Calculated properties

Within GFN1-xTB (tight binding), In2Al3P5 (space group Imm2) (+1% biaxial strain in the (100) plane) is found to have a mean atomic volume of 23.6 A^3/atom.
calcium palladium arsenide (CaPd₂As₂) (space group No. 139) was studied in PET-MAD-S 1.6 (machine-learned potential), where its heat of formation equals -0.79 eV atom⁻¹.
vanadium(II) selenide (space group No. 186) was studied in DFT-PBEsol, where its density equals 4.691 g cm⁻³, its average nearest-neighbour interatomic distance equals 2.460 Å, its a-axis lattice constant equals 3.915 Å, its cell length c equals 6.929 Å and its d_min(V–any atom) equals 2.460 Å.
CdHgPCl (space group Pmm2) (+1.2% biaxial strain in the (010) plane) was studied in PBEsol+D3, where its electron band mass equals 0.18 mₑ.
YGaAl2N4 (space group Cm) was studied in MACE-MPA-0 (machine-learned potential), where its min. optical phonon freq. at Γ (imag. as negative) equals 103.8 cm^-1.
A two-dimensional crystal of GeAsSe was studied in DFT-PBEsol, where its E_vac − E_CBM equals 3.78 eV.
Within DFT-PBE, HfZr3S8 (space group P-4m2) is found to have an electron band mass of 0.20 mₑ.
Within EAM (force field), the Co-Fe compound Co₃Fe (space group No. 221) (remark: without LO-TO splitting) is found to have a highest phonon wavenumber at q = 0 (without LO–TO splitting) of 309 cm^-1.
1T-platinum(IV) selenide (under biaxial strain of +1.5% in the (0001) plane) was studied in PBE+D3(BJ), where its a-axis lattice constant equals 3.830 Å, its cell length c equals 4.708 Å, its density equals 9.801 g cm⁻³, its average nearest-neighbour interatomic distance equals 2.540 Å, its min. Se–1NN distance equals 2.540 Å and its longest Se–neighbour distance in the first coordination sphere equals 2.540 Å. In the lab, unstrained PtSe2 (Cd(OH)2 type, P-3m1) shows a = 3.728, c = 5.081 Å (293 K, X-ray powder diffraction). In the lab, unstrained PtSe2 (P-3m1) shows a density of 9.53 g/cm³.
ordered Na₀.₅Li₀.₅BiO₃ (space group No. 146) was studied in mBJ, where its electron band mass equals 0.69 mₑ.
HfZrO4 (space group P-4m2) (-1.5% biaxial strain in the (001) plane) was studied in DFT-r2SCAN, where its computed Eg^dir equals 4.894 eV.
the Ni-Au-Ag compound Ni₅Au₈Ag₂ (space group No. 58) was studied in DFT-PBE, where its highest spin moment of any atom equals 0.030 Bohr magnetons.